When the (11-20) surface plane of rhombohedral ordered In0.8Al0.2As (R3m) (8.5 Å film) is calculated with PBEsol+D3(BJ), the ionization energy is 5.01 eV.
We ran r²SCAN on the (11-20) surface plane of trigonal AlBNP (P3m1) (11.1 Å film) and found that its ionization energy is 5.09 eV.
When the (010) surface plane of beta-LiAsSe2 (5.4 Å film) is calculated with GGA-PBEsol, the ionization energy is 5.32 eV.
We ran PBE+rVV10L on a 2D slab of alpha-tin monoxide (P4/nmm) (4 layers) and found that its ionization energy is 4.28 eV. In experiments on SnO (P4/nmm), the ionisation energy is 4.65 eV (film, p-type, measured in air, photoelectron spectroscopy in air).